First-principles data

reduced-density amorphous InGaZnO₄ (ρ = 5.53 g cm⁻³), interstitial H (charge 0; as H on metal; nearest metals Zn at 1.8 Å, In at 2.2 Å, In at 3.0 Å, Zn at 3.1 Å and Zn at 3.3 Å) | HSE06 on r2SCAN geometries (remark: not checked against measurements; a learned potential made the glass; the structure isn't a minimum in HSE06; this form is never the stable one in HSE06) | standard deviation of the whole ESR pattern from In, Ga and H hyperfine splittings: 26.1 mT | standard deviation of the whole ESR pattern from In, Ga and H hyperfine splittings (without the nucleus that adds most): 19.0 mT | participation ratio of the spin (as a share of a cell of about 170 atoms): 0.024